DFT results

CoVSi, (110) film, roughly 12 angstroms thick, using the ordered phase's crystallographic axes, outermost silicon atoms replaced by titanium; DFT-r2SCAN; magnetic moment: 0.1 μB/atom
AlFeF5 in No. 71; PBE+D2; magnetic moment: 0.6 μB/atom
Cr2SbTe in No. 187, (11-20)-oriented surface, 8.0 Å thick film; DFT-PBEsol; magnetic moment: 1.6 μB/atom
MgNiO2 in R-3m, (11-20) surface, 8.9 Å film; DFT-PBE; magnetic moment: 0.4 μB/atom